Computed values

DyOs2Si2 (I4/mmm, no. 139) | DFT-r2SCAN | electronic density of states N(EF) with SO coupling: 0.52 per eV per atom
MnTaSe4 (C2/m, no. 12) | r²SCAN+rVV10 | electronic density of states N(EF) with SO coupling: 0.30 per eV per atom
Ti2Pt2Ag (P4/mbm, no. 127) | DFT-r2SCAN | electronic density of states N(EF) with SO coupling: 0.63 per eV per atom
Cu6Au5Ge (Immm, no. 71) | DFT-r2SCAN | electronic density of states N(EF) with SO coupling: 0.28 per eV per atom